DFT results

formula; space group; case; theory; remark; result
Hf₃N; #182; (112̄0) facet, 13.8 Å thick film; hybrid DFT (HSE06); -; computed band gap 0.0 eV
Rh₃Co₇; #38; (110) facet, 7.8 Å thick film; DFT-PBEsol; -; "near-Fermi-level density of states (DOS, window half-width ≈ 0.2 eV) 1.199 states/eV per atom; spin polarisation near the Fermi level -40.44 %; maximum local spin moment 1.998 μB"
Ta2Ru3Pd3; Pmmm; Zn substituting for Pd (next to 2 Pd, 6 Ru and 4 Ta), 1 in 12; optPBE-vdW; -; substitutional energy 0.2 eV
Hf₃InN; #63; neutral missing Hf atom (15-fold site), 30-site supercell, all Δμ = 0 relative to the elemental phases; DFT-PBEsol; -; ΔEf 3.1 eV
Sc₃FeSi₃; #12; Fe-site Ni, 1 of 6 replaced; HISS; -; near-Fermi-level density of states (DOS, window half-width ≈ 0.4 eV) 0.371 states/eV per atom
MgNi₄P₂; #136; neutral P-on-Ni antisite defect, 28-site supercell, all Δμ = 0 relative to the elemental phases; DFT-PBEsol; -; ΔEf 1.4 eV
Ag₂ZnIn₂S₅; #8; (010) facet, 7.9 Å thick film; optPBE-vdW; doubtful: it includes the strain energy of another functional's geometry; γ_surf 0.5 J m⁻²
ordered Hf₂Sn₀.₅Ge₀.₅; #124; (101) facet, 4.2 Å thick film; optPBE-vdW; doubtful: it includes the strain energy of another functional's geometry; γ_surf 1.7 J m⁻²
La2AsSe; P4/mmm; P substituting for Se, 1 in 8; hybrid DFT (HSE06); -; near-Fermi-level density of states (DOS, window half-width ≈ 0.4 eV) 0.286 states/eV per atom
CaYCu₂Ga₄; #38; (110) facet, 3.6 Å thick film; hybrid DFT (HSE06); -; electron work function 3.0 eV
Ba2HfS2Se2; I4/mmm; -; TASK; -; computed minimum direct band gap 1.500 eV
Mg2Al2Se5; P-3m1; -; GW (G₀W₀@PBEsol); -; computed minimum direct band gap 2.523 eV
Zr3TiSe8; P-3m1; -; rev-vdW-DF2; -; volume per atom 24 Å3/atom
Ni2InSn; Pmm2; neutral Sn vacancy (site 1 of 3), 24-atom cell; hybrid DFT (HSE06); -; near-Fermi-level density of states (DOS, window half-width ≈ 0.4 eV) 0.389 states/eV per atom
Ge₁₁Si; #5; Si-site As, 1 of 4 replaced; SevenNet-l3i5 (machine-learned potential); -; substitutional energy 0.2 eV
Ag₄Al₃; #160; neutral missing Ag atom (site 4 of 4), 28-atom supercell, Al-rich conditions; SevenNet-l3i5 (machine-learned potential); -; ΔEf 0.6 eV
ordered GaTe₀.₅S₀.₅; -; Ga-site Si (next to 1 Ga, 1 S and 2 Te) in a sheet, 1 of 16 replaced; DFT (r2SCAN); doubtful; electron work function 3.6 eV
YIr₂Si₂; #67; Y-site Hf, 1 of 6 replaced; DFT (r2SCAN); -; substitutional energy 1.2 eV
La₂AlSi; #38; -; r2SCAN+SOC; -; "near-Fermi-level density of states (DOS, window half-width ≈ 0.2 eV) 0.858 states/eV per atom; Fermi-surface average of vF 2.648 10⁵ m/s"
Sc2NiIn; P4/mmm; -; DFT-PBEsol; -; computed band gap 0.0 eV
ordered Rb₀.₂K₀.₈F; -; film, in (110) orientation,, ≈11-Å-thick layer, film plane {321} in the underlying cubic frame, outermost K exchanged for Tl; DFT-PBEsol; -; "mean nearest-neighbour (NN) spacing 2.506 Å; out-of-plane distance between the outermost atoms 9.795 Å; minimum distance d_min from a substitution site to any atom in the rest of the slab 2.304 Å"
Sc₂CuSi₃; #69; -; r2SCAN+D3(BJ)-ATM; -; near-Fermi-level density of states (DOS, window half-width ≈ 0.4 eV) 0.325 states/eV per atom
Hf2TaMoSi2; Pmn21; (100) surface, 3.5 Å film; EV93; -; near-Fermi-level density of states (DOS, window half-width ≈ 0.2 eV) 0.892 states/eV per atom
W₃OsS₄; #2; -; DFT (r2SCAN); -; "a 6.357 Å; cell length b 6.410 Å; unit cell dimension c 6.498 Å; calculated density 11.21 g cm⁻³; mean nearest-neighbour (NN) spacing 2.363 Å; avg. distance from W to its 5 NNs 2.485 Å"